At the SevenNet-l3i5 (machine-learned potential) level, Sc5Hf3C8 (space group R-3m) shows a bulk modulus of 175 GPa. At the PET-OMat-S+D3(BJ) (machine-learned potential) level, C6N4 (space group Pm-3m) shows a bulk modulus of 373 GPa. At the GGA-PBEsol level, ScPt5As (space group P4/mmm) (lattice parameters set to YPt5As values) shows a bulk modulus of 169 GPa. According to MACE-MPA-0 (machine-learned potential), Ni5PbGe (space group P4/mmm) has a bulk modulus of 141 GPa. According to PET-MAD-S 1.6 (machine-learned potential), Ag4SnGeSe2Te4 (space group Cm) has a bulk modulus of 42 GPa. At the PET-MAD-S 1.6 (machine-learned potential) level, TiIrSi (space group Pnma) shows a bulk modulus of 190 GPa. According to MACE-MPA-0 (machine-learned potential), In5Ga3P8 (space group C2/m) has a bulk modulus of 88 GPa. At the PET-OMat-S+D3(BJ) (machine-learned potential) level, ordered Hg0.2Zn0.8S (space group I-4) shows a bulk modulus of 72 GPa. According to r²SCAN, Ba5Sn (space group P4/mmm) (lattice parameters set to Ba5Ga values) has a bulk modulus of 12 GPa. According to GGA-PBEsol, MgCu2SiSSe3 (space group Cm) has a bulk modulus of 72 GPa. According to EAM (force field), Ta6Pd7 (space group R-3m) has a bulk modulus of 202 GPa. At the MACE-MPA-0 (machine-learned potential) level, HfRh4Zn2Si (space group P4/mmm) shows a bulk modulus of 212 GPa. According to SevenNet-l3i5 (machine-learned potential), Al2B4SbAs5 (space group Cm) has a bulk modulus of 77 GPa. According to SevenNet-0 (machine-learned potential), K2SnH5F (space group I4mm) has a bulk modulus of 15 GPa. According to HSE, BaSrSbBr (space group R3m) has a bulk modulus of 22 GPa. At the GGA-PBEsol level, CoNi2Al8 (space group P-1) (lattice parameters set to CoNi2Sn8 values) shows a bulk modulus of 17 GPa. According to MACE-MPA-0 (machine-learned potential), Ca2RuTaO6 (space group C2/m) has a bulk modulus of 170 GPa. At the GGA-PBEsol level, KRb5Cu2Br4 (space group C2/m) shows a bulk modulus of 12 GPa. At the SevenNet-0 (machine-learned potential) level, zinc hexafluorotitanate (space group P-31c) shows a bulk modulus of 26 GPa. At the PET-OMat-S (machine-learned potential) level, FeCo5Al4 (space group P4/mmm) shows a bulk modulus of 172 GPa. At the GGA-PBEsol level, NaScO2 (space group P63/mmc) shows a bulk modulus of 110 GPa. At the PET-OMat-S (machine-learned potential) level, YMnIn (space group C2/m) shows a bulk modulus of 72 GPa. At the vdW-DF2 level, PAt3 (space group R-3) (on the lattice of AsAt3) shows a bulk modulus of 7 GPa. At the PET-OMat-S (machine-learned potential) level, Sc3Cd2In (space group P4/mmm) shows a bulk modulus of 66 GPa. At the r²SCAN level, BaMoV2O8 (space group P-3m1) shows a bulk modulus of 71 GPa. At the GGA-PBEsol level, InAlTe2 (space group R-3m) shows a bulk modulus of 40 GPa. According to PET-OMat-S (machine-learned potential), BaMoSe3 (space group Pm-3m) has a bulk modulus of 64 GPa. According to r²SCAN, AgRuNi2C (space group P4/mmm) (on the lattice of MgRuNi2C) has a bulk modulus of 245 GPa. At the GGA-PBEsol level, LiCd2GaTe4 (space group I-4) shows a bulk modulus of 35 GPa. According to r²SCAN, Al3PAs2 (space group I-4m2) has a bulk modulus of 81 GPa. At the GGA-PBEsol level, BaAg2InSe4 (space group I-42m) shows a bulk modulus of 47 GPa. At the GGA-PBEsol level, HfW2N (space group P4/nmm) (lattice parameters set to HfTa2N values) shows a bulk modulus of 205 GPa.